When the polar Pca2₁ phase of Hf0.5Zr0.5O2 with 6.25 cat.% Y and compensating vacancies on 1.56% of O sites ((001) layer strained biaxially by +1%, random alloy modelled by a single Hf15Zr15Y2O63 SQS, no domain walls, long axis as 1 and polarization direction as 3, fluorite taken as the nonpolar reference) is calculated with r²SCAN+rVV10 (remark: not checked against measurements), the d33,eff of a clamped film along the film normal is -4.68 pm/V.
When butanal adsorbed on amorphous SiO2 with 4.1 F per nm² (adsorbed as the whole molecule, 0.69 per square nanometre) is calculated with ωB97M-V//r²SCAN+rVV10 (remark: not checked against measurements; one small patch, and a learned potential made the glass; the surface is metastable, as it has a lower form; at best metastable, as a reacted form is lower in r2SCAN+rVV10), the energy of adsorption, negative when adsorption is favorable is -0.74 eV.
We ran r²SCAN-D4//ωB97X-D3(BJ) on the process e⁻ + RuCl3(NH2) → RuCl3⁻ + NH2 (DEA, gas phase) (remark: not checked against measurements) and found that its thermodynamic threshold energy at 0 K is -0.99 eV.
We ran r²SCAN-D4//ωB97X-D3(BJ) on the gas-phase reaction HfCp2Cl2 + SiH(OSiH3)3 → Hf(Si(OSiH3)3)Cp2Cl + HCl (second reactant: a molecular model of a hydride; surface modeled: silica) (remark: not checked against measurements) and found that its 298 K activation enthalpy for the singlet channel measured from the separated-reactant asymptote is 183.4 kJ mol⁻¹.